Within r2SCAN, I-Cu₂WS₄ is found to have a mass that the first step takes up as O2 of 10.9 %.
ZnTiN2 (space group Pmc21) was studied in r2SCAN, where its mass that the first step takes up as O2 equals 34.0 %.
Within r2SCAN+rVV10, CuInSe₂ (space group P3m1, trigonal) is found to have a mass that the first step takes up as O2 of 7.1 %.
CuZnGaS₃ (space group C222, orthorhombic) was studied in r2SCAN, where its mass that the first step takes up as O2 equals 4.1 %.